formula & symmetry & theory & result \\
\hline
KPt2Pb2 & C2/m & r2SCAN & field gradient Vzz (K) -2.88 ×10²¹ V/m²; field gradient's asymmetry (K) 0.35; quadrupole coupling size (K) 4.21 MHz; highest NQR line (K) 2.14 MHz; field gradient Vzz (Pb) 19.6 ×10²¹ V/m²; field gradient's asymmetry (Pb) 0.12 \\
BiP2O6 & Cmcm & r2SCAN & permittivity at 633 nm (ε1) 3.0; permittivity at 633 nm (ε2) 0.05 \\
orthorhombic Y$_{2}$Mg$_{3}$Co$_{2}$ & #65 & r2SCAN & shear modulus 28.9 GPa; Young's modulus 72.9 GPa; Poisson ratio 0.26; density 3.93 g/cm³; hydrostatic bulk modulus 51.3 GPa; universal anisotropy index 0.28 \\
tetragonal LaZnIn$_{3}$ & #119 & r2SCAN & plasma frequency 3.52 eV; rms Fermi velocity 6.64 ×10⁵ m/s; resistivity times mean free path 28.3 ×10⁻¹⁶ Ω m²; lowest plasma frequency 2.76 eV; highest plasma frequency 3.84 eV; resistivity times mean free path along best axis 25.1 ×10⁻¹⁶ Ω m² \\
Rb3K3SrI8 & R-3m & r²SCAN+rVV10 & energy above hull 13 meV/atom; cohesive energy 3.00 eV/atom; density 3.39 g/cm³; formation energy with spin-orbit coupling -1.729 eV/atom \\
orthorhombic ScNiSi$_{2}$ & #63 & r2SCAN & bulk modulus 142 GPa \\
monoclinic Mg$_{2}$ZnNiO$_{4}$ & #10 & r²SCAN+U & energy above hull 35 meV/atom; density 5.25 g/cm³ \\
rhombohedral VMnFe$_{4}$Si$_{2}$ & #166 & r2SCAN & interband ε2 (3 eV) 32; interband ε2 (5 eV) 11 \\
orthorhombic CeEuB$_{8}$ & #65 & r2SCAN & field gradient Vzz (Eu) 6.69 ×10²¹ V/m²; field gradient's asymmetry (Eu) 0.60; quadrupole coupling size (Eu) 146 MHz; highest NQR line (Eu) 41.3 MHz \\
tetragonal Ti$_{4}$Fe & #87 & r2SCAN & magnetisation 0.11 T; spin polarisation at Fermi level 0.0 % \\
trigonal Ba$_{3}$MgGe$_{2}$O$_{8}$ & #164 & HSE06 & calculated band gap 5.8 eV \\
YBiO3 & C2/c & r2SCAN & bulk over shear modulus 1.76; longitudinal sound speed 4.15 km/s; transverse sound speed 2.36 km/s; mean sound speed 2.62 km/s; Debye temperature 308 K; minimum lattice thermal conductivity 0.77 W/(m K) \\
monoclinic Na$_{2}$U$_{3}$S$_{8}$ & #12 & r²SCAN+rVV10 & mean Bader basin volume (Na) 10.4 Å³; mean Bader basin volume (U) 18.9 Å³; mean Bader basin volume (S) 34.1 Å³ \\
cubic ordered YSe$_{0.75}$S$_{0.25}$ & #221 & r2SCAN & volume 23 Å³ per atom \\
hexagonal Ti$_{3}$MnRh$_{2}$Ga$_{3}$ & #189 & r2SCAN & quadrupole coupling size (Ga) 19.3 MHz; highest NQR line (Ga) 9.85 MHz \\
SrLaAgSe3 & P21/m & r²SCAN+rVV10 shifted to the HSE06 gap & refractive index at long wavelengths 2.55; electronic permittivity 6.48; refractive index at 589 nm 2.80; birefringence at long wavelengths 0.081; birefringence at 589 nm 0.140; onset of direct absorption at 1 per μm 2.05 eV \\